DFT results

| crystal | symmetry | case | functional | remark | result |
|---|---|---|---|---|---|
| bare amorphous InGaZnO4 | - | surface O atom (bonded to 3 Zn, and to Ga of the adsorbate; 1.7 Å below the adsorbate-free surface's top heavy atom) beside reacted GaEt3 (split into C4H10Ga (on O) and C2H5 (on Ga)), coverage 0.86 per nm² | r2SCAN on r2SCAN+rVV10 geometries | one small patch, and a learned potential made the glass; other products may be lower | initial-state Bader charge of O (no core hole) -1.26 e; atoms-in-molecules (AIM) charge on O with the core vacancy present and its charge counted -0.80 e |
| a-SiO2 (4.1 OH/nm²) | - | surface O atom (bonded to Si, and to Mo of the adsorbate; 0.5 Å below the adsorbate-free surface's top heavy atom; one of 2 alike) beside the adsorbed product of the step O-H* + O-MoOCl3* → (O)2MoOCl2* + HCl (earlier: MoOCl4 binds at O-H and loses Cl as HCl), coverage 0.69 per nm² | r2SCAN on r2SCAN+rVV10 geometries | one small patch, and a learned potential made the glass; the surface is metastable, as it has a lower form; the product may have lower forms | initial-state Bader charge of O (no core hole) -1.29 e; atoms-in-molecules (AIM) charge on O with the core vacancy present and its charge counted -0.80 e; highest minus lowest initial-state O 1s core-level shift (CLS) among like atoms 0.12 eV |
| zinc(II) oxide | - | tin–tin complex (Sn(Zn)–Sn(Zn)), charge +2, atom: O with 1 Sn at 2.02 Å and 3 Zn at 2.06 to 2.07 Å, 2.0 Å from the defect | r²SCAN | - | ground-state partial charge on oxygen from Bader analysis -1.27 e; Δq_Bader(O) relative to the pristine bulk 0.00 e |
| monoclinic hafnium dioxide | P2_1/c, No. 14 | palladium incorporated on the hafnium sublattice, charge 0 | r²SCAN | - | QTAIM charge on one O atom 2.0 Å away from the defect center (3rd highest of the 3 different values there) -1.19 e; Bader charge of O (mean over 2 atoms 2.0 Å from the defect's centre, the 2nd highest in value of 3 sorts there) -1.10 e; net Bader charge on a single O atom 2.0 Å from the defect centre, highest in value among 3 inequivalent sites there -1.06 e; Bader charge of one O atom 2.1 Å from the defect center -1.21 e; Bader charge of one O atom 2.2 Å from the defect center -1.22 e; Bader charge of one O atom 2.8 Å from the defect center -1.29 e |